Simulation summary

Compound; Symmetry; Case; Method; Remark; Result; observed
Ge3Si7; Cm; point defect Al_{Si} (site 6 of 7), 1 of 21 replaced; PET-MAD-S 1.6 (machine-learned potential); -; ΔE_sub 0.49 eV; -
NiPt3GeSi3; Pm; -; revTPSS; doubtful: it includes the strain energy of another functional's geometry; enthalpy of formation -0.60 eV per atom; -
cobalt nickel silicide (Co3Ni2Si10); C2/m; (001) surface, thickness t = 8.1 Å; r2SCAN; doubtful: it includes the strain energy of another functional's geometry; surface formation energy 2.24 J/m²; -
Al7P2As5; R3m; point defect Sn_{Al} (site 1 of 7), 1 of 21 replaced; PET-OMAD-S (machine-learned potential); -; ΔE_sub 1.14 eV; -
Ru2Pt intermetallic; Immm; point defect Ru_{Pt} (q = 0), calculated in a cell of 27 atoms; PBEsol; -; density of states within about 0.4 eV of the Fermi energy 0.916 states/eV per atom; -
tungsten molybdenum silicide (W2MoSi6); C2/m; point defect As_{Si} (next to 2 Mo, 5 Si and 3 W), 1 of 30 replaced; PBEsol; -; ΔE_sub 1.15 eV; -
barium telluride (BaTe3); P-42_1m; (100) surface, thickness t = 15.8 Å; PBE+D3; doubtful: it includes the strain energy of another functional's geometry; surface formation energy 0.37 J/m²; -
SnSb2Te4; R-3m; sheet, 2 layers; rev-vdW-DF2; -; "average nearest-neighbor distance ⟨dNN⟩ 3.071 Å; separation of the outermost nuclei along the surface normal 25.08 Å; average spacing between neighboring layers 13.96 Å"; -
Ti2NbCN2; Immm; -; SevenNet-0 (machine-learned potential); -; lowest zone-center optical phonon frequency (negative if imaginary) 93.18 cm⁻¹; -
Bi4Se3Te3; Cm; point defect Vac_{Se} (q = 0) (site 1 of 3), calculated in a cell of 30 atoms; LDA; -; calculated ε(lowest unoccupied) − ε(highest occupied) 0.051 eV; -
monoclinic Ga2O3; -; -; HSE06@PBE; -; calculated E_gap 3.68 eV; band gap = 4.7 eV (β)
magnesium zinc oxide (MgZn2O3); Imm2; (010) surface, thickness t = 19.4 Å; revPBE; -; CBM depth below vacuum 4.35 eV; -
MgZnSSe(11-20) surface; P3m1; thickness t = 4.0 Å; RPBE+D3; doubtful: it includes the strain energy of another functional's geometry; surface formation energy 0.44 J/m²; -
In4PSb3; Amm2; -; r2SCAN; -; calculated E_gap 0.00 eV; -
MoN; P63/mmc; neutral H interstitial, 32-atom cell, N-rich; PBEsol; -; ΔEf 1.69 eV; -
MgCu2-type BaPd2; -; point defect Au_{Pd}, 1 of 16 replaced; r2SCAN; -; ΔE_sub 0.04 eV; -